Crystal	Space group	System	Functional	Remark	Formation energy [eV]
orthorhombic Fe3PtPd2	Cmmm	neutral Pd-on-Fe antisite (next to 4 Fe, 6 Pd and 2 Pt), 36-atom supercell, referenced to the pure elements	DFT (r2SCAN)	doubtful: it includes the strain energy of another functional's geometry	0.3